DFT results

[PBEsol] Pt4NiAl2Ru3 (Amm2), on the lattice of Pt4NiAl2Co3: computed Eg = 0.00 eV
[r²SCAN+rVV10] cubic perovskite F₃NiTl, +2% biaxial strain in the (110) plane, other dimensions held: computed Eg = 2.70 eV
[mBEEF] orthorhombic Ag₂Al₂Co (No. 44): computed Eg = 0.00 eV
[HSE06] GaAl5P5As (P3m1): computed Eg = 1.96 eV
[DD-r²SCANH] monoclinic CsScSe₂ (No. 15): computed Eg = 3.94 eV
[PBEsol] triclinic C₄MoNb₂Ta (No. 1), P1 order: computed Eg = 0.00 eV
[M08-SO] Cs2SiH6 (Fm-3m), -1% uniaxial strain along [001]: computed Eg = 5.08 eV
[TASK] trigonal In₄NPSb₂ (No. 156), on the lattice of In4NPAs2: computed Eg = 0.00 eV
[r²SCAN+rVV10] hexagonal zirconium disulfide (No. 186), +1% biaxial strain in the (0001) plane, other dimensions held: computed Eg = 1.33 eV; vs measured: unstrained ZrS2 (P-3m1): band gap 1.82 eV
[HSE06] tetragonal ILa₂O₄Yb (No. 123), +3% biaxial strain in the (001) plane (remark: 4f levels left out): computed Eg = 3.91 eV
[HSE06] V6MnCo (Cmmm), at 10 GPa: computed Eg = 0.00 eV
[HSE06] GaBiSe2 (R-3m), on the lattice of GaBiTe2: computed Eg = 0.47 eV
[HSE06] orthorhombic CaSe₂ (No. 58): computed Eg = 2.57 eV
[PBEsol] tetragonal C₂NbZr (No. 123), on the lattice of TiNbC2: computed Eg = 0.00 eV
[HSE06] trigonal BiGe₂ScTe₅ (No. 156), -3% biaxial strain in the (0001) plane: computed Eg = 0.66 eV
[rev-vdW-DF2] URuB4 (Cmmm), +2% uniaxial strain along [001]: computed Eg = 0.00 eV
[DD-r²SCANH] SnAt2 (R-3m): computed Eg = 1.78 eV
[PBEsol] tetragonal Co₂Cu₂Ti₃ (No. 139), at 9 GPa: computed Eg = 0.00 eV
[DD-r²SCANH] monoclinic CaGa₄O₇ (No. 15), +1.5% uniaxial strain along [010]: computed Eg = 5.85 eV
[HSE06] tetragonal MoV₇ (No. 123): computed Eg = 0.00 eV
[optB88-vdW] C7H5As (Pc): computed Eg = 2.46 eV
[HSE12s] cubic AgCuPbY (No. 216): computed Eg = 0.00 eV
[r2SCAN] RuPt2Ni2Si5 (P4mm): computed Eg = 0.00 eV
[r2SCAN] rhombohedral CoMg₂Zn₃ (No. 166): computed Eg = 0.00 eV